unsupported 6-cation-layer (001) slab cleaved from ferroelectric o-HfO$_2$ (Pca21), polar axis c, 1×2 cell, with 2 × (OH⁻ added on the positive face and H⁺ added on the negative face), doped with 1 Al for Hf and 1 F for O per 52 Å² cell, dopants in the outermost cation layer at the polarization's positive face
functional: LDA on r2SCAN+rVV10 geometries
remark: the same calculation in r2SCAN+rVV10 missed its lab check
segregation energy relative to the film center (negative = favorable): -1.267 eV per Al